Simulation summary

DFT-PBEsol run on Zn9Cu2Hf3 in C2/m, neutral O_i, 28-atom cell, chemical potentials of the pure elements finished: formation energy = -3.03 eV